DFT results

interstitial H in non-crystalline Ga-Zn oxide of metal ratio Ga:Zn = 1:2, q = -1, hydroxyl site: O coordinated by Zn (1.93 Å), Zn (1.97 Å), Zn (2.10 Å), next O 1.5 Å away from H
functional: DFT-r2SCAN
remark: a learned potential made the glass; this method's wavenumbers just missed their lab check
harmonic O-H stretch wavenumber: 2574 cm-1
O-H bond length: 1.022 Å
Bader charge of H: 0.63 e

interstitial H in amorphous In-Ga-Zn oxide (In:Ga:Zn = 1:3:2), charge -1, as a hydroxyl whose O is bonded to Zn at 1.93 Å, In at 2.13 Å, with the next O 1.78 Å from H
functional: DFT-r2SCAN
remark: a learned potential made the glass; this method's wavenumbers just missed their lab check
harmonic O-H stretch wavenumber: 3440 cm-1
O-H bond length: 0.979 Å
Bader charge of H: 0.61 e

interstitial H in amorphous In-Ga-Zn oxide (In:Ga:Zn = 2:1:3), charge +1, as a hydroxyl whose O is bonded to Ga at 2.04 Å, Zn at 2.17 Å, In at 2.36 Å, with the next O 2.11 Å from H
functional: DFT-r2SCAN
remark: a learned potential made the glass; this method's wavenumbers just missed their lab check
harmonic O-H stretch wavenumber: 3599 cm-1
O-H bond length: 0.972 Å
Bader charge of H: 0.58 e

H_i in a-InGaZnO$_4$ (quench rate 270 K/ps), hydrogen forming a hydroxyl on oxygen bound to Ga, Zn and In at 2.06, 2.14 and 2.17 Å, closest other O 2.29 Å from H, charge state +1
functional: DFT-r2SCAN
remark: a learned potential made the glass; this method's wavenumbers just missed their lab check
harmonic O-H stretch wavenumber: 3762 cm-1
O-H bond length: 0.964 Å
Bader charge of H: 0.55 e